Calculated properties

We ran DD-PBE0 on HSE06 geometries on a vacancy–vacancy defect pair (V_O–V_Zn) in ZnO (charge +2, spin 1, about Cs symmetry, nucleus: Zn with 4 O at 1.94 to 2.01 Å, 2.01 Å from the atom with the most spin, mean of 2 alike, the higher in isotropic coupling's size of 2 such) (remark: the isotropic part lacks core polarization) and found that its ⁶⁷Zn Fermi contact parameter a is -9.85 MHz and its ⁶⁷Zn dipolar hyperfine coupling T (A∥ = a_iso + 2T) is 1.26 MHz.
When a F–F defect pair (F_O–F_i) in InGaZnO4 in P2/m (Ga and Zn ordered in rows, charge +2, spin 1, on the O site with 2 Ga and 2 Zn at a mean 1.99 Å, about C1 symmetry, nucleus: Zn with 5 O at 1.96 to 2.13 Å, 5.05 Å from the atom with the most spin) is calculated with HSE (remark: the defect's images may have set the spin's place; the isotropic part lacks core polarization), the ⁶⁷Zn Fermi contact parameter a is -13.8 MHz and the ⁶⁷Zn dipolar hyperfine coupling T (A∥ = a_iso + 2T) is 0.68 MHz.